Simulation summary

Formula; Case; Functional; Remark; Result
polar orthorhombic ZrO₂ (space group Pca2_1) with 3.12% of the cations replaced by Zn and 3.12% by Mo; σ = 0, one Zr₃₀ZnMoO₆₄ SQS supercell, coherent polarization reversal with polar/spacer layer exchange; r²SCAN+rVV10; "this method missed its lab check; another path to the same state is lower; real films switch at far lower fields"; "ideal coercive field from the steepest point of the switching energy profile, forward 12.2 MV/cm; intrinsic switching field from the maximum slope of the energy path, backward 12.2 MV/cm"
hydroxyl-covered monoclinic HfO₂(001) with a bridging OH density of 7.6 × 10¹⁴ cm⁻²; F atom (bonded to Hf of the surface) of reacted ClF3 (split into ClF2 (on Hf and O) and F (on Hf)), adsorption density 0.95 nm⁻²; r²SCAN ΔSCF on r²SCAN+rVV10 geometries; "not checked against measurements; other products may be lower"; "F 1s core-electron binding-energy shift relative to molecular ClF₃ in the gas phase, F bound to Cl, mean over 3 atoms -4.51 eV; initial-state effect on the fluorine 1s binding-energy shift with respect to F bound to Cl in gas-phase ClF₃, an average over 3 such atoms -3.42 eV; final-state effect on the F 1s BE shift, referenced to F bonded to Cl in the gas-phase ClF₃ molecule (average of 3 such atoms) -1.09 eV"
the gas-phase dissociation Ni(dmap)⁺ → Ni + dmap⁺ (rearranged); dmap: 1-dimethylamino-2-propoxo; ωB97M-V//ωB97X-D3(BJ); "not checked against measurements; the double hybrid and the other functionals disagree"; ΔE of dissociation at 0 K 1.62 eV
near-interface N vacancy in Al₂SiO₅/GaN(0001); 1.5 Å deep in GaN, interface 1, Ga-face (0001) GaN/Al₂SiO₅; HSE06 hybrid DFT; "one site in one model; one charge is only metastable; this method missed its lab check"; "thermodynamic charge transition level ε(-1/-2) referenced to the GaN valence band maximum 4.36 eV; thermodynamic charge transition level ε(-2/-3) referenced to the GaN valence band maximum 4.41 eV"